Computed values

With r²SCAN, we obtain for V12Au3Ge (Pmmm, no. 47) a number of electrons in occupied 4p states per Ge atom of 3.3 and a Ge 4p-band center vs. EF (occupied states) of -3.71 eV.
Calculations on La2Ni3GaSi4 (P-4m2) with r²SCAN yield a number of electrons in occupied 5d states per La atom of 2.4, a La 5d-band center vs. EF (occupied states) of -2.97 eV, a number of electrons in occupied 4f states per La atom of 0.2, a La 4f-band center vs. EF (occupied states) of -1.98 eV, a number of electrons in occupied 3d states per Ni atom of 8.9 and a Ni 3d-band center vs. EF (occupied states) of -2.19 eV.
With r²SCAN, we obtain for VFe4Pd5 (P4/mmm) a number of electrons in occupied 3d states per V atom of 3.8, a V 3d-band center vs. EF (occupied states) of -1.68 eV, a number of electrons in occupied 3d states per Fe atom of 6.5, a Fe 3d-band center vs. EF (occupied states) of -3.20 eV, a number of electrons in occupied 4d states per Pd atom of 9.3 and a Pd 4d-band center vs. EF (occupied states) of -3.62 eV.
Calculations on Ti3VS4 (P2/m, no. 10) with r²SCAN yield a number of electrons in occupied 3d states per Ti atom of 3.0, a Ti 3d-band center vs. EF (occupied states) of -2.50 eV, a number of electrons in occupied 3d states per V atom of 3.9, a V 3d-band center vs. EF (occupied states) of -2.16 eV, a number of electrons in occupied 3p states per S atom of 4.7 and a S 3p-band center vs. EF (occupied states) of -5.42 eV.
Calculations on LaNi2GaSn (P4/nmm, no. 129) with r²SCAN yield a number of electrons in occupied 5d states per La atom of 2.2, a La 5d-band center vs. EF (occupied states) of -2.42 eV, a number of electrons in occupied 4f states per La atom of 0.2, a La 4f-band center vs. EF (occupied states) of -1.62 eV, a number of electrons in occupied 3d states per Ni atom of 8.9 and a Ni 3d-band center vs. EF (occupied states) of -1.69 eV.
With r²SCAN, we obtain for Co2Zr3B2N3 (I4/mmm, no. 139) a number of electrons in occupied 2p states per N atom of 4.1 and a N 2p-band center vs. EF (occupied states) of -5.37 eV.
With r2SCAN+rVV10, we obtain for C14H26Cl8Cu2N4O2 (P-1, no. 2) a number of electrons in occupied 2p states per C atom of 2.7, a C 2p-band center vs. VBM (occupied states) of -5.60 eV, a number of electrons in occupied 2p states per O atom of 5.0, an O 2p-band center vs. VBM (occupied states) of -5.37 eV, a number of electrons in occupied 3p states per Cl atom of 5.6 and a Cl 3p-band center vs. VBM (occupied states) of -1.68 eV.
With r²SCAN, we obtain for Zr4PS5 (C2/m, no. 12) a number of electrons in occupied 4d states per Zr atom of 2.9, a number of electrons in occupied 3p states per P atom of 3.8, a P 3p-band center vs. EF (occupied states) of -4.44 eV, a number of electrons in occupied 3p states per S atom of 4.6 and a S 3p-band center vs. EF (occupied states) of -3.84 eV.